Computed values

Crystal, Symmetry, Functional, Magnetization M [μ_B/atom]
Mn2FeCl6, Pnnm, HSE06+D3, 0.00